First-principles data

With rVV10, we obtain for neutral antisite Ga on the In sublattice (site 1 of 4) in In4Ga4Se7Te (Pm) (32-atom cell) a computed occupied-unoccupied gap of 0.046 eV.

With SevenNet-l3i5+D3(BJ) (machine-learned potential), we obtain for the neutral N vacancy (site 4 of 8) in In3GaAl4N8 (P3m1) (48-atom cell, from the pure elements) a defect formation energy of 0.81 eV.